DFT results

compound, symmetry, functional, remark, result
PrBO3, Pnma, HSE06, 4f levels left out, calculated smallest direct gap 6.38 eV
triclinic Cu₁₁O₂(AsO₄)₆, "P-1, triclinic", Boltzmann equation in r²SCAN+U, without scattering by spins, "ratio of κ_ph along the most conductive direction to that along the least conductive (300 K, Boltzmann equation, r²SCAN+U) 1.26; lattice thermal conductivity along the least conductive direction at 300 K (BTE, r2SCAN+U) 1.68 W/m·K; isotropically averaged lattice contribution to the thermal conductivity at 300 K (DFT+U, r2SCAN functional) 1.91 W/m·K"